First-principles data

With DFT (r2SCAN), we obtain for Sc12Ni6P (scandium nickel phosphide) (Im-3) a states at the Fermi level of 0.87 per eV per atom. Calculations on NbV2Fe3 intermetallic (P4/mmm) with DFT (r2SCAN) yield a wavelength (dip in reflectance) of 530 nm and a reflectance (dip in reflectance) of 49 %. With DFT (r2SCAN), we obtain for Nb5MoRu2 intermetallic (I4/mmm) a states at the Fermi level of 0.56 per eV per atom. With r²SCAN+rVV10, we obtain for La7AsP5 (Cmcm) a field gradient Vzz (As) of 5.98 ×10²¹ V/m², a field gradient's asymmetry (As) of 0.70, a quadrupole coupling size (As) of 44.9 MHz and a highest NQR line (As) of 24.2 MHz. With DFT (r2SCAN), we obtain for YCo6Si6 (yttrium cobalt silicide) (P6/mmm) a colour CIELAB (L*) of 66, a colour CIELAB (a*) of 11, a colour CIELAB (b*) of -13 and a colour CIELAB (C*) of 17. Calculations on Rb2CaSi4O10 (P-1) with DFT (r2SCAN) yield a calculated band gap of 4.95 eV. With hybrid DFT (HSE06), we obtain for Cu(O2)F (Pmn2_1) a calculated band gap of 0.64 eV. With DFT (r2SCAN), we obtain for NpB12H12 (P1) an electrons per atom (filled shells, Np 6d) of 1.2, a band centre from the valence band top (filled shells, Np 6d) of -7.37 eV, an electrons per atom (filled shells, Np 5f) of 4.7, a band centre from the valence band top (filled shells, Np 5f) of -0.99 eV, an electrons per atom (filled shells, B 2p) of 2.3 and a band centre from the valence band top (filled shells, B 2p) of -7.50 eV. With DFT (r2SCAN), we obtain for CrNi12Ga3 intermetallic (P4/mmm) a states at the Fermi level of 0.67 per eV per atom. Calculations on Ba2RhAuAs2 (P-6m2) with DFT (r2SCAN) yield a mean spins with what they induce (Rh) of 0.52 μB. Calculations on ScRh4ZnIn2 intermetallic (P4/mmm) with DFT (r2SCAN) (remark: metallic, and in good metals electrons carry most of the heat) yield a bulk over shear modulus of 2.21, a longitudinal sound speed of 5.26 km/s, a transverse sound speed of 2.80 km/s, a mean sound speed of 3.13 km/s, a Debye temperature of 372 K and a minimum lattice thermal conductivity of 0.97 W/(m K). With DFT (r2SCAN), we obtain for Cr3Pt5 intermetallic (Cmmm) a states at the Fermi level of 0.85 per eV per atom. With DFT (r2SCAN), we obtain for YNiGa2Al4 (P4/mmm) a field gradient Vzz (Ga) of -0.26 ×10²¹ V/m², a field gradient's asymmetry (Ga) of 0.00, a quadrupole coupling size (Ga) of 1.08 MHz, a highest NQR line (Ga) of 0.540 MHz, a field gradient Vzz (Al) of 2.08 ×10²¹ V/m² and a field gradient's asymmetry (Al) of 0.59. Calculations on Cr2Rh8Pt intermetallic (C2/m) with DFT (r2SCAN) yield a largest spin moment within a sphere of 2.58 μB. With DFT (r2SCAN), we obtain for Sr6NiIn2 intermetallic (P2_1/c) a net magnetic moment of 0.03 μB per atom. Calculations on LiMg(SO4)F (P-1) with DFT (r2SCAN) yield a field gradient Vzz (Li) of -0.115 ×10²¹ V/m², a field gradient's asymmetry (Li) of 0.98, a quadrupole coupling size (Li) of 0.112 MHz, a highest NQR line (Li) of 0.064 MHz, a field gradient Vzz (S) of -0.59 ×10²¹ V/m² and a field gradient's asymmetry (S) of 0.76. With r²SCAN+rVV10, we obtain for CeAgTeS (R-3m) a hole mass (in the ab plane) of 3.7 m_e and a hole mass (along c) of 4.2 m_e. Calculations on mercury monobromide (I4/mmm) with r²SCAN+rVV10 yield a hole mass (in the ab plane) of 0.62 m_e and a hole mass (along c) of 4.7 m_e. With DFT (r2SCAN), we obtain for LaScGa6 intermetallic (P4/mmm) an absorption of a small sphere in water (400 to 700 nm) of 11 μm²/μm³ and an absorption of a small sphere in water (700 to 1350 nm) of 3.4 μm²/μm³. Calculations on CaZn4Ge3 (P4/mmm) with DFT (r2SCAN) yield a reflectance (450 nm) of 58 %, a reflectance (550 nm) of 53 %, a reflectance (633 nm) of 53 % and a reflectance (650 nm) of 53 %. With r²SCAN+rVV10, we obtain for Ag6I5Cl (P3m1) a volume of 30.5 Å³ per atom. With DFT (r2SCAN), we obtain for Nb4SnC2N (P-6m2) a permittivity at 633 nm (ε1) of 2.3 and a permittivity at 633 nm (ε2) of 21. Calculations on half-Heusler DyPtSb with DFT (r2SCAN) yield a formation energy of -1.38 eV per atom. With r²SCAN+U, we obtain for BaMnRuO6 (barium manganese ruthenium oxide) (P312) a bulk over shear modulus of 3.09, a longitudinal sound speed of 5.30 km/s, a transverse sound speed of 2.52 km/s, a mean sound speed of 2.83 km/s, a Debye temperature of 348 K and a minimum lattice thermal conductivity of 0.98 W/(m K).